Calculated properties

| Compound | Case | Method | Remark | Ionization potential change ΔI compared with the bare slab (bulk valence band top to vacuum level, both faces averaged) [eV] |
|---|---|---|---|---|
| Pbcn HfO2 (100) slab in vacuum (6 cation layers) | indexed with a = 4.9 Å, b = 5.7 Å, c = 5.2 Å, 1 × (O → NH) per 30 Å² on each surface | one-shot HSE06 on r²SCAN+rVV10 orbitals and geometries | not checked against measurements; sensitive to the arrangement of H | -1.21 |
| a free-standing (-101) film of 8 cation layers cut from monoclinic (P21/c) Hf0.5Zr0.5O2 | Hf and Zr in alternate planes, with 3 H2O taken up on each face per 35 Å² cell | one-shot HSE06 on r²SCAN+rVV10 orbitals and geometries | not checked against measurements; sensitive to the arrangement of H | -0.36 |
| free-standing (001) slab of tetragonal (P42/nmc) ZrO2 with 6 cation layers | Miller indices referred to a 3.6 × 3.6 × 5.2 Å cell, 2 HF adsorbed per 26 Å² surface cell on each side | one-shot HSE06 on r²SCAN+rVV10 orbitals and geometries | not checked against measurements; it may have no barrier to the lower form; sensitive to the arrangement of H; only metastable | -0.05 |